Computed values

r2SCAN + SOC run on tetragonal bismuth oxide iodide finished: spin-orbit-induced spin splitting in the valence band = 0.00 meV, valence-band linear Rashba/Dresselhaus spin-splitting coefficient = 0.00 eV Å, conduction-band spin splitting = 0.00 meV, conduction-band spin-splitting coefficient α = 0.00 eV Å